Computed values

Compound  Case  Functional  Electron affinity χ [eV]
IrNbS₄  ultrathin sheet  DFT-PBE  4.93